Calculated properties

Formula; Space group; System; Theory; Remark; Result
WMoO4; Cm; at 3 GPa; PBE+D3(BJ); -; hole mass (harmonic mean over directions) 0.433 m_e
W3Ru; P2/m; -; PBE; -; mean distance from the Ru site to its 8 nearest neighbours 2.736 Å
In2SeS; Pm; -1.2% biaxial strain in the (001) plane; HSE06@PBE; -; calculated band gap 1.39 eV
KRbAu2O4; Amm2; -; PBE+D3; doubtful: it relaxed to a cell whose proportions differ from the given one's by over 8%; calculated band gap 1.16 eV
BiGaO3; R-3c; -; PBE; -; calculated smallest direct gap 2.517 eV
ordered Na0.25Li1.75O; Cm; under biaxial strain of +1% in the (010) plane; PBE; -; volume 9.6 Å³/atom
Mg2Cd3ZnTe6; C222; +1% uniaxial strain along [100], other dimensions held; PBE; -; "hole mass (harmonic mean over directions) 0.272 m_e; energy relative to the unstrained cell 0.405 meV/atom; uniaxial stress, positive in tension 0.484 GPa"
15R-ZnS; -; strained +1.12% in shear between [1-100] and [0001]; PBEsol; -; "mean distance to the nearest neighbour 2.319 Å; shortest distance from S to its first shell of neighbours 2.317 Å; longest distance from S to its first shell of neighbours 2.325 Å"